First-principles data

CO₂ dissociation to CO + O on Mo(321) with 9.0 preadsorbed CO per nm², simulation cell of 1.11 nm² in the surface plane; optB88-vdW//rev-vdW-DF2 (remark: not checked against measurements; the layer rearranges into a higher form than its reference, and a lower one may exist; the surface itself rearranges; the layer rearranges into a lower form than its reference; the layer has a lower arrangement that the search missed; the search may have missed a lower arrangement of the layer); reaction energy (each species adsorbed separately) -0.61 eV
α-cristobalite SiO2(101) with 4.9 single silanols per nm², reaction Ge-O-H* + ZnEt2 → Ge-O-ZnEt* + C2H6 (next cycle's ligand exchange; following O-H* + GeCl4 → O-GeCl3* + HCl and then O-GeCl3* + H2O → O-GeCl2(OH)* + HCl and then O-GeCl2(OH)* + H2O → O-GeCl(OH)2* + HCl and then O-GeCl(OH)2* + H2O → O-Ge(OH)3* + HCl; the grafted Ge is bonded to one O of the surface), 1.63 nm² cell; HSE06-D3(BJ)//r2SCAN+rVV10 (remark: not checked against measurements; other bonds change too); reaction energy (from the separated reactants to the separated products) -1.48 eV; reaction energy (from the separated reactants to the adsorbed products, before desorption) -1.80 eV; desorption energy of the gaseous product 0.32 eV
reaction hfac* → CF3C(O)CC(CF3)O* + H* on Al/Cu-terminated θ-CuAl2(101), hfac: hexafluoroacetylacetonate; r2SCAN+rVV10//rev-vdW-DF2 (remark: not checked against measurements; the surface itself rearranges); reaction energy (each species adsorbed separately) 0.22 eV
the reaction CF2O* → CF2* + O* on Rh(100); r2SCAN+rVV10//rev-vdW-DF2 (remark: not checked against measurements); reaction energy (each species adsorbed separately) -0.10 eV
reaction Al(N(CH3)2)2(acac)* → Al(N(CH3)2)2* + acac* on Al-terminated Ni2Al3(10-11), acac: acetylacetonate; RPBE//rev-vdW-DF2 (remark: this method puts whole depositions too far uphill); reaction energy (each species adsorbed separately) 0.09 eV
reaction Al(C₂H₅)I* → AlI* + C₂H₅* on Al-terminated D0₂₃-ZrAl₃(110); rev-vdW-DF2 (remark: this method puts whole depositions too far uphill); reaction energy (each species adsorbed separately) 0.41 eV
reaction Ni(iPr-dad)* → Ni(CH3CH(CH3)NCHCHNC(CH3)CH3)* + H* on Ni/Si-terminated NiSi(010) (axes b < a < c), iPr-dad: 1,4-diisopropyl-1,4-diazabutadiene; optB88-vdW//rev-vdW-DF2 (remark: this method puts whole depositions too far uphill; the surface itself rearranges); reaction energy (each species adsorbed separately) -0.25 eV
SiICH₃* → SiCH₃* + I* on Si-terminated ZrSi₂(021) (c < a < b); r2SCAN+rVV10//rev-vdW-DF2 (remark: not checked against measurements); reaction energy (each species adsorbed separately) -0.98 eV
Ge(111) covered by 1 ML H (one per top Ge atom), etch step (*Ge)GeI3 + I(g) → *Ge• + GeI4(g) (I• breaking the last Ge-Ge back bond), lateral cell area of 1.25 nm²; HSE06-D3(BJ)//r2SCAN+rVV10 (remark: not checked against measurements; its electronic state is in doubt; other bonds change too; without the halogen atom's spin-orbit coupling); reaction energy (from the separated reactants to the separated products) 0.61 eV; reaction energy (from the separated reactants to the adsorbed products, before desorption) -0.16 eV
conversion of surface-bound cyclo[C(CH)CCCHCH(O)] to cyclo[C(CH)CCCCH(O)] by O adatoms, with OH* as co-product, on Ir(100); r2SCAN+rVV10//rev-vdW-DF2 (remark: not checked against measurements); reaction energy (each species adsorbed separately) 0.27 eV
Mo(PF₃)₆(ads) → Mo(PF₃)₅(ads) + PF₃(ads) on Mo/Si-terminated t-MoSi₂(110); optB88-vdW//rev-vdW-DF2 (remark: this method puts whole depositions too far uphill); reaction energy (each species adsorbed separately) -1.50 eV
the reaction CH3N(CH3)CH2C(CH3)O* → CH3CCH2N(CH3)CH3* + O* on Al-terminated NiAl(100); rev-vdW-DF2 (remark: not checked against measurements); reaction energy (each species adsorbed separately) -1.04 eV